Calculated properties

When the (101) facet of Ga6Sn (P4/nbm) (t_film = 4.7 Å) is calculated with DFT-r2SCAN (remark: doubtful), the density of states within about 0.2 eV of the Fermi level is 0.297 states/eV per atom. When the (110) facet of TaIr4Al5 (P4/mmm) (t_film = 8.3 Å) is calculated with DFT-HSE06, the density of states within about 0.2 eV of the Fermi level is 0.296 states/eV per atom. We ran DFT-r2SCAN on the (100) facet of BaCaPt (P4/nmm) (t_film = 4.7 Å) (remark: doubtful) and found that its density of states within about 0.2 eV of the Fermi level is 0.716 states/eV per atom. When Y4Pd2Ag (R-3m) is calculated with DFT-r2SCAN, the density of states within about 0.2 eV of the Fermi level is 0.676 states/eV per atom. When Mn2IrSi (F-43m) is calculated with DFT (LDA), the density of states within about 0.2 eV of the Fermi level is 0.704 states/eV per atom, the mean Fermi velocity is 2.165 10⁵ m/s, the spin polarisation near the Fermi level is 92.08 % and the largest spin moment on one atom is 2.684 μB. When the (11-20) facet of Co3PtPd (R3m) (t_film = 7.9 Å) is calculated with optPBE-vdW, the density of states within about 0.2 eV of the Fermi level is 1.107 states/eV per atom, the spin polarisation near the Fermi level is -69.04 % and the largest spin moment on one atom is 2.002 μB. We ran DFT-HSE06 on W4Pt5Cu (P4/mmm) and found that its density of states within about 0.2 eV of the Fermi level is 0.470 states/eV per atom. We ran DFT-PBEsol on the (010) facet of V2CuGa (P21/m) (t_film = 6.2 Å) and found that its density of states within about 0.2 eV of the Fermi level is 0.853 states/eV per atom. When the (11-20) facet of AlB2-type BaGa2 (t_film = 8.7 Å) is calculated with DFT-r2SCAN (remark: doubtful), the density of states within about 0.2 eV of the Fermi level is 0.591 states/eV per atom. We ran DFT-HSE06 on the (100) surface of Au3SbBi2 (Cmcm) (13.6 Å film) and found that its density of states within about 0.2 eV of the Fermi level is 0.348 states/eV per atom. When Zr3Co2Cu3 (P-62m) is calculated with DFT-r2SCAN, the density of states within about 0.2 eV of the Fermi level is 0.909 states/eV per atom. We ran DFT-HSE06 on the (0001) facet of La2Pd6P (R-3m) (t_film = 5.7 Å) and found that its density of states within about 0.2 eV of the Fermi level is 0.486 states/eV per atom. We ran DFT-HSE06 on LaPt4CuGa2 (R-3m) and found that its density of states within about 0.2 eV of the Fermi level is 0.324 states/eV per atom. When the (101) facet of Mg4ZrAg5 (P4/mmm) (t_film = 12.4 Å) is calculated with GAM (remark: doubtful), the density of states within about 0.2 eV of the Fermi level is 0.497 states/eV per atom. We ran DFT-r2SCAN on the (101) facet of Ba3Mg2Zn (P4/mmm) (t_film = 11.7 Å) and found that its density of states within about 0.2 eV of the Fermi level is 1.015 states/eV per atom. We ran DFT-PBEsol on the (010) facet of BaPtNiAl5 (Imm2) (t_film = 14.4 Å) and found that its density of states within about 0.2 eV of the Fermi level is 0.439 states/eV per atom. When Bi2AsTe (R-3m) is calculated with DFT (LDA) (remark: doubtful), the density of states within about 0.2 eV of the Fermi level is 0.626 states/eV per atom and the mean Fermi velocity is 8.917 10⁵ m/s. We ran DFT (LDA) on NbVRu2 (P4/mmm) and found that its density of states within about 0.2 eV of the Fermi level is 0.926 states/eV per atom and its mean Fermi velocity is 3.582 10⁵ m/s. When a (100) film of CaMgPt2Al (about 10 Å thick, with In for the outermost Al) is calculated with DFT-PBEsol (remark: doubtful), the density of states within about 0.2 eV of the Fermi level is 0.402 states/eV per atom. We ran HSE12 on the (100) surface of SrMnGe (P4/nmm) (9.9 Å film) and found that its density of states within about 0.2 eV of the Fermi level is 0.277 states/eV per atom, its spin polarisation near the Fermi level is 54.87 % and its largest spin moment on one atom is 4.010 μB. When the (001) facet of Ta2W3Si10 (C2/m) (t_film = 10.2 Å) is calculated with DFT-r2SCAN, the density of states within about 0.2 eV of the Fermi level is 0.342 states/eV per atom. We ran DFT-PBEsol on a thin (11-20)-oriented layer of NiAuSnSb (approximately 10 Å thick, indexed in the ordered unit cell, with In on the outermost Sn sites) and found that its density of states within about 0.2 eV of the Fermi level is 0.553 states/eV per atom. We ran DFT-r2SCAN on the (110) facet of MnFe2Co (Pmm2) (t_film = 7.9 Å) and found that its density of states within about 0.2 eV of the Fermi level is 0.557 states/eV per atom, its spin polarisation near the Fermi level is -41.50 % and its largest spin moment on one atom is 3.936 μB. We ran DFT-PBEsol on the (001) surface of CoSe2 (Fd-3m) (9.6 Å film) and found that its density of states within about 0.2 eV of the Fermi level is 0.768 states/eV per atom.